Simulation summary

thermal ALD of Ru on Ru(10-15) from Ru(EtCp)2, then H2, doses: 10 Pa for 2 s then 100 Pa for 10 s, with 5 s purges
functional: a mean-field microkinetic model on RPBE//rev-vdW-DF2 (worse than guessing on published processes)
remark: this model missed its lab check; every site acts as a step edge in the model; the precursor already loosens a ligand as it lands; the model has no sink for the precursor's carbon, so any that stays limits growth; no growth of Ru; that may be false, as this functional puts deposition too far uphill; not yet steady
net number of Ru atoms deposited per unit area per cycle at 100 °C: 0.0063 atoms/nm²
net number of Ru atoms deposited per unit area per cycle at 200 °C: 0.019 atoms/nm²